DFT results

half-Heusler LiMgBi in F-43m, neutral Li-on-Mg antisite, 24-atom cell; HSE06 (remark: doubtful); net μ_spin per cell: 0.249 Bohr magnetons; largest on-site spin moment: 0.039 Bohr magnetons
ordered Sc0.25In0.75N in P4/mmm, neutral In vacancy (V_In) (site 2 of 2), -3% biaxial strain in the (001) plane, 32-atom supercell; PBEsol (remark: doubtful: the moment doesn't fit the electron count, so bands are partly filled on this k-mesh); net μ_spin per cell: 0.578 Bohr magnetons; largest on-site spin moment: 0.049 Bohr magnetons
hexagonal Na3Sb in P6_3/mmc, neutral Na vacancy (V_Na) (11-fold site), supercell of 24 atoms; PBEsol (remark: doubtful); net μ_spin per cell: 0.071 Bohr magnetons; largest on-site spin moment: 0.005 Bohr magnetons
ordered Hf0.75Zr0.25Se2 in P2/m, substitutional Bi impurity at the Se site (Bi_Se) (site 3 of 4), substitution level 1/16; SCAN (remark: doubtful); net μ_spin per cell: 0.332 Bohr magnetons; largest on-site spin moment: 0.035 Bohr magnetons